At the LDA level, a (001) film of BaCl2 (about 9 Å thick) shows a conduction band minimum below the vacuum level of 1.92 eV.

According to PBE, the delafossite AuAlO2(11-20) surface (R-3m, no. 166) (4.3 Å film) has a conduction band minimum below the vacuum level of 3.85 eV.

According to PBE0@PBE, a freestanding sheet of CdSnI3Br (Cm, no. 8) (1 layer) (remark: doubtful) has a conduction band minimum below the vacuum level of 3.33 eV.

At the revPBE level, a film, in (111) orientation, of Ag2O (about 8 Å thick, with S for the outermost O) shows a conduction band minimum below the vacuum level of 4.46 eV.

According to HSE06@PBE, the (10-10) surface of InGa2P3 (P63mc) (6.8 Å film) has a conduction band minimum below the vacuum level of 3.57 eV.

According to HSE06@PBE, a freestanding sheet of WMoSe4 has a conduction band minimum below the vacuum level of 3.28 eV.

At the PBEsol level, the In3As2Sb(11-20) surface (P3m1, no. 156) (6.6 Å film) shows a conduction band minimum below the vacuum level of 4.53 eV.

At the AM05 level, the (110) surface of SiSe2 (I-42d) (10.0 Å film) shows a conduction band minimum below the vacuum level of 4.18 eV.